DFT results

## Al1 N3 Si1 Sr1 (space group Cc, no. 9)
r²SCAN+rVV10 results
crystal density: 4.21 g/cm3
signed distance to the hull of all other phases (positive above): 1 meV atom⁻¹
cohesive energy E_c: 5.68 eV atom⁻¹
experimental value: Al1 N3 Si1 Sr1 (orthorhombic, Cmc21): density = 4.145 g/cm³ (calculated from X-ray cell)

## PuCu6Ga6 (space group Immm)
r²SCAN results
crystal density: 9.23 g/cm3
signed distance to the hull of all other phases (positive above): -6 meV atom⁻¹
cohesive energy E_c: 3.61 eV atom⁻¹
electronic DOS g(E_F): 0.33 per eV per atom

## N6 Ta3 Y1 (space group P2_1/m, no. 11)
r²SCAN results
crystal density: 10.47 g/cm3
signed distance to the hull of all other phases (positive above): 58 meV atom⁻¹
cohesive energy E_c: 7.05 eV atom⁻¹

## Bi1 S3 Sc1 (space group Pnma, no. 62)
r²SCAN+rVV10 results
crystal density: 5.01 g/cm3
signed distance to the hull of all other phases (positive above): 8 meV atom⁻¹
cohesive energy E_c: 4.52 eV atom⁻¹

## In12 La2 Pt7 (space group P-6, no. 174)
r²SCAN+rVV10 results
crystal density: 11.28 g/cm3
signed distance to the hull of all other phases (positive above): 35 meV atom⁻¹
cohesive energy E_c: 4.66 eV atom⁻¹
electronic DOS g(E_F): 0.39 per eV per atom

## Hg2 I1 Na1 O2 (space group P6_222, no. 180)
r²SCAN+rVV10 results
crystal density: 7.62 g/cm3
signed distance to the hull of all other phases (positive above): -36 meV atom⁻¹
cohesive energy E_c: 2.47 eV atom⁻¹

## Hf1 Sb2 Sr1 (space group R-3m, no. 166)
r²SCAN results
crystal density: 7.03 g/cm3
signed distance to the hull of all other phases (positive above): -31 meV atom⁻¹
cohesive energy E_c: 4.24 eV atom⁻¹
electronic DOS g(E_F): 0.16 per eV per atom

## Ba2Pd9Sb3 (space group C2/c)
r²SCAN results
crystal density: 9.30 g/cm3
signed distance to the hull of all other phases (positive above): 30 meV atom⁻¹
cohesive energy E_c: 4.09 eV atom⁻¹
electronic DOS g(E_F): 0.47 per eV per atom

## YAl2Si2 (space group P-3m1)
r²SCAN results
crystal density: 3.30 g/cm3
signed distance to the hull of all other phases (positive above): -12 meV atom⁻¹
cohesive energy E_c: 4.54 eV atom⁻¹
electronic DOS g(E_F): 0.31 per eV per atom

## Cu1 Ti3 (space group P4/mmm, no. 123)
r²SCAN results
crystal density: 5.48 g/cm3
signed distance to the hull of all other phases (positive above): 37 meV atom⁻¹
cohesive energy E_c: 4.54 eV atom⁻¹
electronic DOS g(E_F): 0.72 per eV per atom

## Ge2 Pt1 Y3 (space group Pnma, no. 62)
r²SCAN results
crystal density: 7.16 g/cm3
signed distance to the hull of all other phases (positive above): 39 meV atom⁻¹
cohesive energy E_c: 5.39 eV atom⁻¹
electronic DOS g(E_F): 0.48 per eV per atom

## Ag3InCl8 (space group C2/m)
r²SCAN+rVV10 results
crystal density: 4.15 g/cm3
signed distance to the hull of all other phases (positive above): 27 meV atom⁻¹
cohesive energy E_c: 2.76 eV atom⁻¹
electronic DOS g(E_F): 0.48 per eV per atom

## B1 Ni3 O5 (space group Pbam, no. 55)
r²SCAN results
crystal density: 5.48 g/cm3
signed distance to the hull of all other phases (positive above): -28 meV atom⁻¹
cohesive energy E_c: 5.40 eV atom⁻¹
electronic DOS g(E_F): 0.13 per eV per atom

## In1 Ni6 Zn3 (space group P2_1/m, no. 11)
r²SCAN+rVV10 results
crystal density: 9.28 g/cm3
signed distance to the hull of all other phases (positive above): 41 meV atom⁻¹
cohesive energy E_c: 3.87 eV atom⁻¹
electronic DOS g(E_F): 0.51 per eV per atom

## Au5 Ba8 (space group C2/m, no. 12)
r²SCAN results
crystal density: 6.47 g/cm3
signed distance to the hull of all other phases (positive above): 11 meV atom⁻¹
cohesive energy E_c: 3.19 eV atom⁻¹
electronic DOS g(E_F): 0.88 per eV per atom

## Sn2Te5 (space group C2/m)
r²SCAN results
crystal density: 5.63 g/cm3
signed distance to the hull of all other phases (positive above): 60 meV atom⁻¹
cohesive energy E_c: 2.65 eV atom⁻¹